DFT results

compound	space group	theory	remark	result
cubic K2Pt(110)/tetragonal CdZnTe2(100) [zincblende (110)] heterointerface	-	r²SCAN+rVV10 with HSE06 band edges	-	valence band lineup (K2Pt measured from CdZnTe2) -0.329 eV; conduction band lineup (K2Pt measured from CdZnTe2) -0.0330 eV
cubic LaN(100)/cubic BaSnO3(100) heterointerface	-	r²SCAN+rVV10 with HSE06 band edges	-	valence band lineup (LaN measured from BaSnO3) 2.10 eV; conduction band lineup (LaN measured from BaSnO3) 0.158 eV
Sc4C2S	No. 63	r²SCAN	the crystal is unstable	energy liberated by reaction with solid Al 2.25 eV per Al atom
trigonal BaMg2Bi2(0001) covered by cubic TiRu(111)	-	r²SCAN+rVV10	-	shortest distance across the interface 2.57 Å; interfacial dipole 0.764 eV
Pm-3m NdZn(100) on Fm-3m MgS(100)	-	r²SCAN+rVV10	this method failed a lab check: work of separation	work of separation 1.42 J/m2
monoclinic LuTaO4(11-1) with an orthorhombic Ti9Se2(010) overlayer	-	r²SCAN+rVV10 with HSE06 band edges	this method failed a lab check: a barrier's change between two metals on one substrate	electron injection barrier 1.13 eV; hole injection barrier 4.58 eV
CoAl(110) on Al-ended LiAlO2(101) (γ-LiAlO2 structure)	-	r²SCAN+rVV10	this method failed a lab check: a work of adhesion's change between two substrates	work of separation 1.64 J/m2; adhesion work (no more than twice the surface energy of the metal) 1.64 J/m2; Young's contact angle 113 degrees
R-3m PtCoO2(01-12) on F-43m ScAuSn(110)	-	r²SCAN+rVV10	-	shortest distance across the interface 1.99 Å; interfacial dipole 0.622 eV
Re(0001) on MgWO4(010) (wolframite structure)	-	r²SCAN+rVV10 with HSE06 band edges	-	electron injection barrier 0.706 eV
rhombohedral KErS2(0001)/cubic ZnSe(111)A heterointerface, coincidence cell 2	-	r²SCAN+rVV10 with HSE06 band edges	4f levels left out	valence band lineup (KErS2 measured from ZnSe) 1.49 eV; conduction band lineup (KErS2 measured from ZnSe) 2.35 eV
tetragonal LaSF(001)/cubic MgO(100) heterointerface, coincidence cell 2	-	r²SCAN+rVV10 with HSE06 band edges	-	valence band lineup (LaSF measured from MgO) -0.461 eV; conduction band lineup (LaSF measured from MgO) -4.80 eV
cubic TiC(100) covered by cubic YH2(111)	-	r²SCAN+rVV10	-	work of separation 2.04 J/m2; shortest distance across the interface 1.97 Å; Φ(YH2) − Φ(TiC) -1.64 eV